DFT results

Compound & Space group & Case & Theory & Remark & Result \\
\hline
elementary step cyclo[CH(SiI)CHCHCHCH]* → (Cp)* + SiI* on Si/Ti-terminated (131) C54-TiSi2 in the a < b < c axis convention & - & - & r²SCAN+rVV10//rev-vdW-DF2 & the same calculation in rev-vdW-DF2 missed its lab check & energy barrier for the surface reaction from the adsorbed initial state 0.94 eV \\
zinc-blende ZnS & - & point defect H_i, charge -1, atom: S with 4 Zn at 2.31 to 2.67 Å, 4.5 Å from the defect & r²SCAN & - & ground-state Bader charge of S -0.94 e; defect-induced change in the Bader charge on sulfur 0.00 e \\
cubic platinum (Pt) & Fm-3m, no. 225 & In_Pt at the 60° 1/2⟨110⟩ dislocation, slip vector 1/2⟨110⟩ on (111), line sense along ⟨110⟩, one defect per 8.3 Å of dislocation length & r²SCAN on PBEsol geometries & this method missed its lab check in other metals & segregation energy to the dislocation, sign chosen so that positive means attraction 0.39 eV \\
polar Pca2₁ HfO2 with cation-site fractions of 6.25% Ca and 12.5% Nb & - & relaxed lattice parameters and positions (zero stress), one Hf26Nb4Ca2O64 SQS, no configurational averaging & r²SCAN+rVV10 & - & effective coordination number of Nb 6.3; average length of bonds to Nb 2.038 Å; effective coordination number of Hf 6.7; average length of bonds to Hf 2.128 Å; effective coordination number of Ca 6.8; average length of bonds to Ca 2.291 Å \\
a bilayer of α-In2Se3-type Ga2Te3 (fourfold side up) on α-In2Se3-type Ga2Te3 (fourfold side down) in AbBcA AcBbA stacking & - & sites lettered from the bottom, anions in capitals & LDA & not checked against measurements; rough, as the gap is nearly or fully closed; a layer's own planes slip at some shifts, so it may keep its form only by symmetry & interlayer spacing d (between the facing atomic planes) 3.940 Å \\
lone manganese adatom on monolayer WS2 & - & - & rev-vdW-DF2 & the same calculation in r2SCAN+rVV10 missed its lab check on metal adatoms; functionals disagree on its spin & adatom adsorption energy, E_ads = E(slab+atom) − E(slab) − E(atom) -0.726 eV \\
a-InGaZnO (In:Ga:Zn = 1:4:1) & - & Ga atom (bonded to 3 O and 1 H; to 4 O without the defect; 1.48 Å from the defect) at an O vacancy holding one H (charge -1; as H on metal; the missing O was bonded to 2 Ga and 1 Zn; nearest metals Ga at 1.5 Å, Ga at 1.5 Å, Zn at 2.1 Å, Zn at 3.5 Å and Zn at 3.6 Å) & r²SCAN & such values missed their lab check; a learned potential made the glass; metals trap two of the electrons, and in HSE06 such forms are almost never as stable as charge +1 & ⁷¹Ga quadrupole coupling C_Q (eQV_zz/h) 8.8 MHz; electric-field-gradient (EFG) asymmetry η 0.54 \\
pristine (001) facet of m-HfO2 & - & surface Hf atom (bonded to 5 O, and to 2 F of the adsorbate; 0.9 Å below the adsorbate-free surface's top heavy atom) beside intact adsorbed MoF6, θ = 0.95 nm⁻² & HSE06 ΔSCF on r²SCAN+rVV10 geometries & its lab check passed, but had no case like this; the surface is metastable, as it has a lower form; partly dissociated, with a bond stretched by over 18%; at best metastable, as a reacted form is lower; a bond of the surface opens; less sure for a transition metal in a compound & ΔBE(Hf 4f7/2) vs. the substrate peak 0.57 eV \\